Simulation summary

- monoclinic W₂Re₃S₆Se₄ (space group Cm), P = 8 GPa: rev-vdW-DF2 V/N 17 Å^3/atom
- HfW2C2 (space group R-3m): PBEsol V/N 12 Å^3/atom
- tetragonal MoRh₃Pt₄ (space group I4/mmm): LAK V/N 15 Å^3/atom
- tetragonal CaZr₄N₅ (space group I4/m): r²SCAN V/N 12 Å^3/atom